Simulation summary

The reaction [CHO2]* + Hf(NMe2)4 → NMe2* + [CHO2]Hf(NMe2)3* (Hf(NMe2)4 = tetrakis(dimethylamido)hafnium) at a full inhibitor layer of HCOOH (bound by HCOOH + OH* → CHO2* + H2O; 6.7 per nm²), less one molecule per cell, on a-HfO2 with a surface OH coverage of 6.7 per nm² (supercell area 1.19 nm², p_gas = 10 Pa) was studied in transition-state theory on HSE06-D3(BJ)//r2SCAN+rVV10 (remark: not checked against measurements; from a constrained structure, not a true saddle; one patch of a glass that a learned potential made; with estimated vibrations), where its log10 of the surface reaction rate constant relative to the adsorbed state, k in s⁻¹, T = 250 °C equals 10.9.

The reaction [C5H7O2]* + TiCl4 → Cl* + [C5H7O2]TiCl3* at a full inhibitor layer of acetylacetone (enol) (bound by Hacac → C5H7O2* + ½ H2; 3.4 per nm²), less one molecule per cell, on bare (100) face of TiN (supercell area 1.78 nm², p_gas = 10 Pa) was studied in transition-state theory on optB88-vdW//r2SCAN+rVV10 (remark: not checked against measurements; from a constrained structure, not a true saddle; the adsorbed precursor is ionized, so this holds only at about one per cell; the top may be a constrained point on the way into the layer; with estimated vibrations), where its log10 of the surface reaction rate constant relative to the adsorbed state, k in s⁻¹, T = 250 °C equals 6.8.

The reaction HfI4 → HfI4* (between the inhibitors) at a full inhibitor layer of bis(dimethylamino)dimethylsilane (bound by SiMe2(NMe2)2 → SiC4H12N* + C2H6N*; 1.3 per nm²) on bare tungsten(110) (supercell area 1.48 nm², p_gas = 10 Pa) was studied in transition-state theory on rev-vdW-DF2//r2SCAN+rVV10 (remark: not checked against measurements; from a constrained structure, not a true saddle; the inhibitors move aside, over an unknown barrier; the top may be a constrained point on the way into the layer; with estimated vibrations), where its log10 of the surface reaction rate constant relative to the adsorbed state, k in s⁻¹, T = 250 °C equals 0.4.

Within transition-state theory on rev-vdW-DF2//r2SCAN+rVV10, the reaction Mo(PhEt)2 → Mo(PhEt)* + PhEt (Mo(PhEt)2 = bis(ethylbenzene)molybdenum) on OH-terminated α-cristobalite SiO2(101) (single silanols, 4.9 OH/nm²) (supercell area 1.63 nm², p_gas = 10 Pa) (remark: this method missed its lab check on sticking probabilities; a lower path may exist; the products lie above the transition state) is found to have a log10 of the surface reaction rate constant relative to the adsorbed state, k in s⁻¹, T = 250 °C of -10.6.